Simulation summary

compound, functional, remark, result
Cmce BaSiN2(010) on Fd-3m Si(110), r2SCAN+rVV10, -, interfacial work of separation 0.577 J/m²; d_min (film–substrate) 3.53 Å; interfacial dipole energy -3.54 eV
"Sn(100) (I41/amd)/HfIr3(110) (Pm-3m) interface, lattice match 4", r2SCAN+rVV10, -, interfacial work of separation 3.80 J/m²; d_min (film–substrate) 2.63 Å; contact potential -0.682 eV
Na(110) deposited on Ti-terminated Ti2SnC(0001), r2SCAN+rVV10, -, interfacial work of separation 1.38 J/m²; work of adhesion (limited to the metal's work of cohesion) 0.526 J/m²; contact angle θ 0 degrees; equilibrium interfacial distance d_0 2.90 Å
Re(10-10) (P63/mmc)/BaS(100) (Fm-3m) interface, r2SCAN+rVV10, this method failed a lab check: work of separation, interfacial work of separation 1.74 J/m²